Simulation summary

1. amorphous phase of InGaZnO₄ (270 K/ps quench), O atom (bonded to 1 In and 2 Zn at 1.89 to 2.07 Å), quenched sample no. 7, free of defects: r2SCAN (remark: such values missed their lab check; a learned potential made the glass) quadrupole coupling C_Q of ¹⁷O 3.78 MHz, field-gradient asymmetry η 0.55